Within the study of a defect in HSE06 (with r2SCAN's lattice and size correction), a H_{i} center in Sr2Ca3CdO6 (#70) is found to have an interstitial hydrogen's donor level below the conduction-band bottom, by HSE06 of 0.82 eV, a defect's acceptor level by HSE06, above the valence-band top of 3.55 eV, a defect's deepest level by HSE06, from the nearer band edge of 0.82 eV and a formation energy of interstitial H⁺ at the valence-band top, from H2 gas, by HSE06 of -1.46 eV.
A H_{i} center in perovskite CsCdF3 was studied in the study of a defect in HSE06 (with r2SCAN+rVV10's lattice and size correction), where its interstitial hydrogen's donor level below the conduction-band bottom, by HSE06 equals 0.87 eV, its defect's acceptor level by HSE06, above the valence-band top equals 4.59 eV, its defect's deepest level by HSE06, from the nearer band edge equals 0.87 eV and its formation energy of interstitial H⁺ at the valence-band top, from H2 gas, by HSE06 equals -1.91 eV.
Within the study of a defect in HSE06 (with r2SCAN+rVV10's lattice and size correction), a H_{i} center in MgMo6Cl14 (#148) is found to have an interstitial hydrogen's donor level below the conduction-band bottom, by HSE06 of 1.63 eV, a defect's acceptor level by HSE06, above the valence-band top of 2.46 eV, a defect's deepest level by HSE06, from the nearer band edge of 1.63 eV and a formation energy of interstitial H⁺ at the valence-band top, from H2 gas, by HSE06 of 0.23 eV.
Within the study of a defect in HSE06 (on r2SCAN's structures), interstitial H in LaTiSbO6 (P2/c) is found to have an interstitial hydrogen's donor level below the conduction-band bottom, by HSE06 of 0.76 eV, a defect's acceptor level by HSE06, above the valence-band top of 4.83 eV and a defect's deepest level by HSE06, from the nearer band edge of 0.76 eV.
Within the study of a defect in HSE06 (with r2SCAN's lattice and size correction), a H_{i} center in Ca3Hf2O7 (#36) is found to have an interstitial hydrogen's donor level below the conduction-band bottom, by HSE06 of 2.08 eV, a defect's acceptor level by HSE06, above the valence-band top of 4.10 eV, a defect's deepest level by HSE06, from the nearer band edge of 2.08 eV and a formation energy of interstitial H⁺ at the valence-band top, from H2 gas, by HSE06 of -2.20 eV.